Relaxed structures from a DFT study of Ru at the Σ9 (221)[1-10] symmetric tilt grain boundary in fcc Ir

They can include metastable forms and reference structures, such as a clean host or a free molecule. Learned potentials proposed many of the starting structures, and made any amorphous part.

A periodic cell (Ir151Ru), relaxed in r2SCAN with the first 24 atoms held:
152
Lattice="5.4376 8.1564 0 -5.4376 8.1564 0 0 0 24.9579" pbc="T T T"
Ir -3.399 6.175 0.545
Ir -0.68 6.175 0.545
Ir 2.039 6.175 0.545
Ir -0.68 14.331 0.545
Ir -4.758 8.354 1.165
Ir -2.039 8.355 1.165
Ir 0.68 8.355 1.165
Ir 3.399 8.355 1.165
Ir -0.68 2.534 1.722
Ir -3.399 10.689 1.722
Ir -0.68 10.69 1.722
Ir 2.039 10.69 1.722
Ir -2.039 6.612 23.236
Ir 0.68 6.612 23.236
Ir 3.399 6.612 23.236
Ir 0.68 14.768 23.236
Ir -0.68 4.277 23.792
Ir 2.039 4.277 23.792
Ir -0.68 12.433 23.792
Ir 2.039 12.433 23.792
Ir 0.68 2.096 24.413
Ir -2.039 10.253 24.413
Ir 0.68 10.253 24.413
Ir 3.399 10.253 24.413
Ir -2.039 4.756 2.404
Ir 0.68 4.756 2.405
Ir -2.04 12.911 2.404
Ir 0.679 12.913 2.404
Ir -3.398 7.022 3.056
Ir -0.679 7.022 3.056
Ir 2.04 7.022 3.058
Ir -0.68 15.178 3.058
Ir 0.679 1.14 3.679
Ir -2.039 9.297 3.679
Ir 0.68 9.296 3.678
Ir 3.398 9.297 3.679
Ir -0.68 3.396 4.306
Ir 2.039 3.397 4.307
Ir -0.68 11.553 4.307
Ir 2.039 11.552 4.306
Ir -2.04 5.664 4.976
Ir 0.68 5.665 4.977
Ir 3.398 5.664 4.973
Ir 0.678 13.821 4.977
Ir -3.398 7.949 5.604
Ir -0.679 7.948 5.604
Ir 2.04 7.948 5.606
Ir 4.757 7.948 5.606
Ir 0.682 2.041 6.237
Ir -2.039 10.195 6.242
Ir 0.677 10.197 6.237
Ir 3.398 10.194 6.241
Ir -0.68 4.282 6.878
Ir 2.04 4.286 6.88
Ir -0.681 12.442 6.879
Ir 2.038 12.439 6.878
Ir -2.038 6.567 7.506
Ir 0.681 6.568 7.507
Ir 3.4 6.579 7.528
Ir 0.68 14.725 7.507
Ir -3.399 8.836 8.175
Ir -0.678 8.836 8.175
Ir 2.045 8.832 8.182
Ir 4.753 8.832 8.183
Ir 0.677 2.928 8.803
Ir -2.039 11.091 8.804
Ir 0.682 11.084 8.803
Ir 3.398 11.088 8.805
Ir -3.4 5.209 9.423
Ir -0.678 5.208 9.423
Ir 2.045 5.218 9.426
Ir -0.686 13.374 9.425
Ir -4.766 7.474 10.076
Ir -2.039 7.474 10.074
Ir 0.688 7.474 10.076
Ru 3.399 7.472 10.062
Ir -0.684 1.532 10.758
Ir -3.399 9.695 10.758
Ir -0.678 9.694 10.758
Ir 2.044 9.688 10.758
Ir -2.039 3.878 11.313
Ir 0.682 3.882 11.312
Ir -2.039 12.035 11.312
Ir 0.677 12.039 11.312
Ir -3.4 6.057 11.932
Ir -0.68 6.057 11.932
Ir 2.043 6.055 11.93
Ir -0.685 14.211 11.93
Ir 0.681 1.985 13.022
Ir -2.038 10.14 13.023
Ir 0.68 10.141 13.022
Ir 3.399 10.14 13.023
Ir -3.399 7.961 13.639
Ir -0.68 7.961 13.639
Ir 2.04 7.961 13.632
Ir 4.756 7.961 13.632
Ir -2.041 5.624 14.199
Ir 0.676 5.625 14.202
Ir 3.396 5.623 14.198
Ir 0.678 13.781 14.202
Ir -0.681 3.4 14.881
Ir 2.038 3.4 14.881
Ir -0.681 11.556 14.881
Ir 2.038 11.557 14.881
Ir 0.678 1.134 15.532
Ir -2.04 9.291 15.533
Ir 0.68 9.29 15.532
Ir 3.398 9.29 15.532
Ir -3.399 7.017 16.155
Ir -0.68 7.017 16.155
Ir 2.039 7.017 16.152
Ir -0.68 15.173 16.152
Ir -2.039 4.76 16.782
Ir 0.68 4.761 16.782
Ir -2.039 12.917 16.782
Ir 0.68 12.917 16.782
Ir -0.68 2.492 17.453
Ir -3.399 10.649 17.453
Ir -0.68 10.649 17.453
Ir 2.039 10.648 17.453
Ir -4.759 8.363 18.079
Ir -2.04 8.363 18.079
Ir 0.679 8.363 18.079
Ir 3.398 8.363 18.079
Ir -3.399 6.118 18.717
Ir -0.68 6.118 18.717
Ir 2.039 6.118 18.716
Ir -0.68 14.275 18.716
Ir -2.039 3.872 19.354
Ir 0.679 3.872 19.354
Ir -2.039 12.028 19.354
Ir 0.68 12.029 19.354
Ir -0.68 1.587 19.981
Ir -3.399 9.743 19.981
Ir -0.68 9.743 19.981
Ir 2.039 9.743 19.981
Ir -4.758 7.476 20.652
Ir -2.04 7.476 20.652
Ir 0.679 7.476 20.652
Ir 3.398 7.476 20.652
Ir -3.399 5.219 21.279
Ir -0.68 5.219 21.279
Ir 2.039 5.219 21.278
Ir -0.68 13.376 21.278
Ir 0.68 2.944 21.901
Ir -2.039 11.101 21.901
Ir 0.68 11.101 21.901
Ir 3.399 11.101 21.901
Ir -3.398 8.836 22.554
Ir -0.679 8.836 22.554
Ir 2.04 8.836 22.553
Ir 4.759 8.836 22.554

A slab (Ir151Ru), relaxed in r2SCAN with the first 24 atoms held:
152
Lattice="5.4376 8.1564 0 -5.4376 8.1564 0 0 0 36.75" pbc="T T F"
Ir -2.041 6.624 16.655
Ir 0.678 6.623 16.655
Ir 3.397 6.624 16.655
Ir 0.678 14.78 16.655
Ir -0.682 4.281 17.218
Ir 2.037 4.28 17.218
Ir -0.681 12.437 17.218
Ir 2.037 12.437 17.218
Ir 0.678 2.099 17.826
Ir -2.041 10.255 17.826
Ir 0.678 10.255 17.826
Ir 3.397 10.255 17.826
Ir -3.401 6.177 18.92
Ir -0.682 6.177 18.92
Ir 2.037 6.177 18.92
Ir -0.681 14.333 18.92
Ir -4.76 8.358 19.527
Ir -2.041 8.359 19.527
Ir 0.678 8.359 19.527
Ir 3.397 8.359 19.527
Ir -0.682 2.546 20.09
Ir -3.401 10.701 20.09
Ir -0.681 10.702 20.09
Ir 2.037 10.702 20.09
Ir 0.677 1.944 6.501
Ir -2.042 10.101 6.501
Ir 0.677 10.101 6.501
Ir 3.396 10.101 6.501
Ir -3.402 7.926 7.083
Ir -0.683 7.926 7.083
Ir 2.035 7.926 7.083
Ir 4.754 7.926 7.083
Ir -2.044 5.709 7.698
Ir 0.675 5.709 7.698
Ir 3.394 5.709 7.698
Ir 0.675 13.865 7.698
Ir -0.683 3.439 8.208
Ir 2.036 3.439 8.208
Ir -0.683 11.595 8.208
Ir 2.036 11.595 8.208
Ir 0.678 1.146 8.962
Ir -2.041 9.302 8.962
Ir 0.678 9.302 8.962
Ir 3.397 9.302 8.962
Ir -3.4 7.008 9.602
Ir -0.682 7.008 9.602
Ir 2.037 7.008 9.602
Ir -0.682 15.164 9.602
Ir -2.039 4.743 10.197
Ir 0.679 4.743 10.197
Ir -2.039 12.899 10.197
Ir 0.679 12.899 10.197
Ir -0.682 2.491 10.86
Ir -3.401 10.647 10.86
Ir -0.682 10.647 10.86
Ir 2.037 10.648 10.86
Ir -4.762 8.377 11.476
Ir -2.043 8.377 11.476
Ir 0.675 8.377 11.476
Ir 3.394 8.377 11.476
Ir -3.401 6.124 12.144
Ir -0.682 6.124 12.144
Ir 2.037 6.124 12.144
Ir -0.682 14.281 12.144
Ir -2.04 3.884 12.763
Ir 0.678 3.884 12.763
Ir -2.04 12.04 12.763
Ir 0.678 12.04 12.763
Ir -0.682 1.597 13.4
Ir -3.401 9.753 13.4
Ir -0.682 9.753 13.4
Ir 2.037 9.753 13.4
Ir -4.761 7.478 14.07
Ir -2.042 7.478 14.069
Ir 0.677 7.478 14.07
Ir 3.396 7.478 14.069
Ir -3.402 5.225 14.695
Ir -0.683 5.225 14.695
Ir 2.036 5.225 14.695
Ir -0.683 13.381 14.695
Ir 0.678 2.956 15.318
Ir -2.041 11.112 15.318
Ir 0.678 11.112 15.318
Ir 3.397 11.112 15.318
Ir -3.401 8.847 15.96
Ir -0.682 8.847 15.96
Ir 2.037 8.847 15.96
Ir 4.756 8.847 15.96
Ir -2.041 4.769 20.785
Ir 0.678 4.768 20.783
Ir -2.041 12.925 20.785
Ir 0.677 12.924 20.783
Ir -3.4 7.034 21.428
Ir -0.681 7.034 21.428
Ir 2.038 7.035 21.427
Ir -0.681 15.191 21.427
Ir -2.041 9.303 22.047
Ir 3.396 9.304 22.05
Ir 0.678 1.147 22.051
Ir 0.677 9.303 22.051
Ir -0.681 3.4 22.676
Ir 2.038 3.4 22.677
Ir -0.682 11.556 22.677
Ir 2.037 11.557 22.676
Ir -2.04 5.675 23.347
Ir 0.677 5.678 23.34
Ir 3.397 5.674 23.346
Ir 0.68 13.834 23.34
Ir -3.397 7.963 23.984
Ir -0.681 7.963 23.984
Ir 2.038 7.962 23.983
Ir 4.759 7.961 23.983
Ir 0.68 2.047 24.602
Ir -2.04 10.209 24.614
Ir 0.677 10.204 24.602
Ir 3.398 10.203 24.601
Ir -0.68 4.299 25.269
Ir 2.043 4.294 25.273
Ir -0.689 12.45 25.273
Ir 2.035 12.456 25.269
Ir -2.04 6.57 25.885
Ir 0.682 6.563 25.883
Ir 3.398 6.568 25.885
Ir 0.676 14.72 25.883
Ir -3.389 8.831 26.547
Ir -0.685 8.831 26.547
Ir 2.038 8.822 26.546
Ir 4.762 8.822 26.546
Ir 0.694 2.929 27.141
Ir 0.666 11.086 27.141
Ir 3.399 11.087 27.141
Ru -2.039 11.081 27.152
Ir -3.401 5.224 27.781
Ir -0.677 5.224 27.781
Ir 2.046 5.212 27.778
Ir -0.685 13.369 27.778
Ir -4.758 7.523 28.532
Ir -2.04 7.519 28.534
Ir 0.677 7.523 28.532
Ir 3.397 7.517 28.53
Ir -0.685 1.631 29.042
Ir -3.394 9.792 29.04
Ir -0.69 9.792 29.04
Ir 2.038 9.788 29.042
Ir -2.041 11.999 29.649
Ir -2.041 3.849 29.657
Ir 0.68 3.848 29.658
Ir 0.676 12.004 29.659
Ir -3.401 6.024 30.239
Ir -0.678 6.024 30.239
Ir 2.039 6.027 30.236
Ir -0.681 14.183 30.236

A slab (Ir151Ru), relaxed in r2SCAN with the first 24 atoms held:
152
Lattice="5.4376 8.1564 0 -5.4376 8.1564 0 0 0 36.75" pbc="T T F"
Ir -2.041 6.624 16.655
Ir 0.678 6.623 16.655
Ir 3.397 6.624 16.655
Ir 0.678 14.78 16.655
Ir -0.682 4.281 17.218
Ir 2.037 4.28 17.218
Ir -0.681 12.437 17.218
Ir 2.037 12.437 17.218
Ir 0.678 2.099 17.826
Ir -2.041 10.255 17.826
Ir 0.678 10.255 17.826
Ir 3.397 10.255 17.826
Ir -3.401 6.177 18.92
Ir -0.682 6.177 18.92
Ir 2.037 6.177 18.92
Ir -0.681 14.333 18.92
Ir -4.76 8.358 19.527
Ir -2.041 8.359 19.527
Ir 0.678 8.359 19.527
Ir 3.397 8.359 19.527
Ir -0.682 2.546 20.09
Ir -3.401 10.701 20.09
Ir -0.681 10.702 20.09
Ir 2.037 10.702 20.09
Ir 0.679 1.944 6.501
Ir -2.04 10.101 6.501
Ir 0.679 10.101 6.501
Ir 3.398 10.101 6.501
Ir -3.401 7.925 7.083
Ir -0.682 7.925 7.083
Ir 2.037 7.925 7.083
Ir 4.756 7.925 7.083
Ir -2.043 5.708 7.698
Ir 0.676 5.708 7.698
Ir 3.395 5.708 7.698
Ir 0.676 13.865 7.698
Ir -0.682 3.438 8.208
Ir 2.037 3.438 8.208
Ir -0.682 11.595 8.208
Ir 2.037 11.595 8.208
Ir 0.68 1.145 8.962
Ir -2.039 9.302 8.962
Ir 0.68 9.302 8.962
Ir 3.399 9.302 8.962
Ir -3.399 7.007 9.602
Ir -0.68 7.007 9.602
Ir 2.039 7.007 9.602
Ir -0.68 15.164 9.602
Ir -2.038 4.742 10.197
Ir 0.681 4.742 10.197
Ir -2.038 12.899 10.197
Ir 0.681 12.899 10.197
Ir -0.681 2.49 10.86
Ir -3.4 10.647 10.86
Ir -0.681 10.647 10.86
Ir 2.038 10.647 10.86
Ir -4.761 8.377 11.476
Ir -2.042 8.377 11.476
Ir 0.677 8.377 11.476
Ir 3.396 8.377 11.476
Ir -3.4 6.124 12.144
Ir -0.681 6.124 12.144
Ir 2.038 6.124 12.144
Ir -0.681 14.28 12.144
Ir -2.04 3.883 12.763
Ir 0.679 3.883 12.763
Ir -2.039 12.04 12.763
Ir 0.679 12.04 12.763
Ir -0.681 1.596 13.4
Ir -3.4 9.753 13.4
Ir -0.681 9.753 13.4
Ir 2.038 9.753 13.4
Ir -4.76 7.478 14.069
Ir -2.041 7.478 14.07
Ir 0.677 7.478 14.07
Ir 3.396 7.478 14.069
Ir -3.401 5.225 14.695
Ir -0.682 5.225 14.695
Ir 2.037 5.224 14.695
Ir -0.682 13.381 14.695
Ir 0.678 2.956 15.318
Ir -2.04 11.112 15.318
Ir 0.679 11.112 15.318
Ir 3.397 11.112 15.318
Ir -3.401 8.847 15.96
Ir -0.682 8.847 15.96
Ir 2.037 8.847 15.96
Ir 4.756 8.847 15.96
Ir -2.041 4.769 20.785
Ir 0.678 4.769 20.785
Ir -2.041 12.925 20.783
Ir 0.678 12.925 20.784
Ir -3.4 7.034 21.427
Ir -0.681 7.034 21.427
Ir 2.038 7.034 21.427
Ir -0.681 15.19 21.428
Ir 0.677 1.146 22.05
Ir 3.397 9.303 22.05
Ir -2.042 9.303 22.051
Ir 0.678 9.303 22.051
Ir -0.682 3.399 22.675
Ir 2.038 3.4 22.675
Ir -0.682 11.554 22.669
Ir 2.037 11.556 22.676
Ir -2.041 5.675 23.345
Ir 0.679 5.675 23.346
Ir 3.398 5.675 23.346
Ir 0.678 13.832 23.346
Ir -3.396 7.964 23.978
Ir -0.68 7.962 23.984
Ir 2.037 7.964 23.978
Ir 4.758 7.96 23.984
Ir 0.68 2.046 24.601
Ir -2.039 10.204 24.603
Ir 0.677 10.204 24.603
Ir 3.397 10.202 24.601
Ir -0.682 4.298 25.27
Ir 2.039 4.3 25.269
Ir -0.682 12.462 25.273
Ir 2.035 12.456 25.27
Ir -2.041 6.568 25.886
Ir 0.681 6.568 25.886
Ir 3.405 6.561 25.89
Ir 0.672 14.718 25.891
Ir -3.398 8.816 26.545
Ir -0.678 8.822 26.547
Ir 2.042 8.816 26.545
Ir 4.76 8.818 26.548
Ir 0.683 2.928 27.142
Ir -2.032 11.097 27.143
Ir 0.673 11.097 27.143
Ir 3.396 11.085 27.142
Ir -3.411 5.223 27.782
Ir -0.679 5.224 27.782
Ir 2.053 5.223 27.782
Ru -0.679 13.373 27.799
Ir -4.763 7.505 28.522
Ir -2.041 7.517 28.534
Ir 0.679 7.517 28.533
Ir 3.401 7.505 28.522
Ir -0.683 1.627 29.042
Ir -3.4 9.79 29.043
Ir -0.683 9.787 29.045
Ir 2.035 9.79 29.043
Ir -2.038 3.846 29.658
Ir 0.675 3.846 29.658
Ir -2.034 12.007 29.655
Ir 0.671 12.007 29.655
Ir -3.403 6.022 30.239
Ir -0.68 6.022 30.24
Ir 2.042 6.022 30.239
Ir -0.68 14.175 30.233

A slab (Ir151Ru), relaxed in r2SCAN with the first 24 atoms held:
152
Lattice="5.4376 8.1564 0 -5.4376 8.1564 0 0 0 36.75" pbc="T T F"
Ir -2.041 6.624 16.655
Ir 0.678 6.623 16.655
Ir 3.397 6.624 16.655
Ir 0.678 14.78 16.655
Ir -0.682 4.281 17.218
Ir 2.037 4.28 17.218
Ir -0.681 12.437 17.218
Ir 2.037 12.437 17.218
Ir 0.678 2.099 17.826
Ir -2.041 10.255 17.826
Ir 0.678 10.255 17.826
Ir 3.397 10.255 17.826
Ir -3.401 6.177 18.92
Ir -0.682 6.177 18.92
Ir 2.037 6.177 18.92
Ir -0.681 14.333 18.92
Ir -4.76 8.358 19.527
Ir -2.041 8.359 19.527
Ir 0.678 8.359 19.527
Ir 3.397 8.359 19.527
Ir -0.682 2.546 20.09
Ir -3.401 10.701 20.09
Ir -0.681 10.702 20.09
Ir 2.037 10.702 20.09
Ir 0.677 1.945 6.501
Ir -2.042 10.101 6.501
Ir 0.677 10.101 6.501
Ir 3.396 10.101 6.501
Ir -3.402 7.926 7.083
Ir -0.683 7.926 7.083
Ir 2.035 7.926 7.083
Ir 4.754 7.926 7.083
Ir -2.044 5.709 7.698
Ir 0.675 5.709 7.698
Ir 3.393 5.709 7.698
Ir 0.675 13.865 7.698
Ir -0.683 3.439 8.207
Ir 2.036 3.439 8.208
Ir -0.683 11.595 8.208
Ir 2.036 11.595 8.207
Ir 0.678 1.146 8.962
Ir -2.041 9.302 8.962
Ir 0.678 9.302 8.962
Ir 3.397 9.302 8.962
Ir -3.4 7.008 9.602
Ir -0.682 7.008 9.602
Ir 2.037 7.008 9.602
Ir -0.682 15.164 9.602
Ir -2.039 4.743 10.197
Ir 0.679 4.743 10.197
Ir -2.039 12.899 10.197
Ir 0.679 12.899 10.197
Ir -0.682 2.491 10.86
Ir -3.401 10.648 10.86
Ir -0.682 10.648 10.86
Ir 2.037 10.648 10.86
Ir -4.762 8.377 11.476
Ir -2.043 8.377 11.476
Ir 0.676 8.377 11.476
Ir 3.394 8.377 11.476
Ir -3.401 6.124 12.144
Ir -0.682 6.124 12.144
Ir 2.037 6.124 12.144
Ir -0.682 14.281 12.144
Ir -2.04 3.884 12.763
Ir 0.678 3.884 12.763
Ir -2.04 12.04 12.763
Ir 0.678 12.04 12.763
Ir -0.682 1.597 13.4
Ir -3.401 9.753 13.4
Ir -0.682 9.753 13.4
Ir 2.037 9.753 13.4
Ir -4.761 7.478 14.069
Ir -2.042 7.478 14.069
Ir 0.677 7.478 14.069
Ir 3.396 7.478 14.069
Ir -3.402 5.225 14.695
Ir -0.683 5.225 14.695
Ir 2.036 5.225 14.695
Ir -0.683 13.381 14.695
Ir 0.678 2.956 15.318
Ir -2.041 11.112 15.318
Ir 0.678 11.112 15.318
Ir 3.397 11.112 15.318
Ir -3.401 8.847 15.96
Ir -0.682 8.847 15.96
Ir 2.037 8.847 15.96
Ir 4.756 8.847 15.96
Ir -2.042 4.767 20.785
Ir 0.679 4.767 20.784
Ir -2.041 12.925 20.785
Ir 0.678 12.925 20.785
Ir -3.4 7.034 21.427
Ir -0.681 7.032 21.427
Ir 2.039 7.035 21.427
Ir -0.681 15.191 21.427
Ir 0.678 1.147 22.05
Ir 3.396 9.303 22.05
Ir -2.041 9.303 22.051
Ir 0.677 9.303 22.051
Ir -0.682 3.4 22.675
Ir 2.038 3.399 22.676
Ir -0.682 11.556 22.678
Ir 2.036 11.556 22.676
Ir -2.04 5.676 23.343
Ir 0.678 5.677 23.343
Ir 3.398 5.674 23.346
Ir 0.678 13.831 23.346
Ir -3.398 7.962 23.983
Ir -0.68 7.96 23.978
Ir 2.038 7.962 23.983
Ir 4.758 7.962 23.982
Ir 0.679 2.047 24.601
Ir -2.04 10.203 24.605
Ir 0.678 10.203 24.605
Ir 3.397 10.203 24.601
Ir -0.682 4.3 25.269
Ir 2.034 4.303 25.263
Ir -0.682 12.454 25.273
Ir 2.039 12.459 25.264
Ir -2.039 6.571 25.885
Ir 0.678 6.571 25.884
Ir 3.398 6.568 25.886
Ir 0.679 14.724 25.886
Ir -3.397 8.82 26.549
Ir 2.041 8.82 26.549
Ir 4.76 8.821 26.548
Ir -0.678 8.825 26.562
Ir 0.681 2.931 27.14
Ir 3.397 11.088 27.14
Ir -2.032 11.075 27.16
Ir 0.673 11.075 27.16
Ir -3.399 5.219 27.78
Ir -0.679 5.225 27.783
Ir 2.041 5.219 27.78
Ir -0.679 13.38 27.785
Ir -4.759 7.517 28.537
Ir -2.038 7.525 28.537
Ir 0.676 7.525 28.537
Ir 3.397 7.517 28.537
Ir -0.682 1.631 29.047
Ir -3.4 9.787 29.044
Ru -0.683 9.79 29.022
Ir 2.035 9.786 29.044
Ir -2.044 3.848 29.66
Ir 0.681 3.848 29.659
Ir -2.036 12.003 29.66
Ir 0.672 12.002 29.66
Ir -3.395 6.027 30.241
Ir -0.68 6.026 30.24
Ir 2.035 6.027 30.241
Ir -0.68 14.179 30.245
